Calculated properties

We ran DFT-LDA on intermetallic InSn (space group P4/mmm, #123) (+2% uniaxial deformation along [100]) (remark: doubtful: the k-mesh, or the interpolation on it, may be too coarse) and found that its volume is 25.7 Å³/atom. We ran HSE12 on the potassium scandium chloride K₃ScCl₆ (space group R-3, #148) (uniaxial [0001] strain of +2.4%, laterally clamped) (remark: without LO-TO splitting) and found that its highest zone-center phonon is 281 cm-1.